Calculated properties

compound & case & theory & remark & net Cu growth per cycle (100 °C) [atoms/nm²] & net Cu growth per cycle (200 °C) [atoms/nm²] & net Cu growth per cycle (300 °C) [atoms/nm²] \\
\hline
thermal ALD of Cu on Cu(111) from Cu(P(CH3)3)(acac), then CH3CH2I, then H2 & doses: 10 Pa for 2 s then 100 Pa for 10 s then 100 Pa for 10 s, with 5 s purges, acac: acetylacetonate & a mean-field microkinetic model on rev-vdW-DF2 (worse than guessing on published processes) & this model missed its lab check; the model has no sink for the precursor's carbon, so any that stays limits growth; unlimited, CVD-like growth from an endless supply of gas & 30000 & 44000 & 1400 \\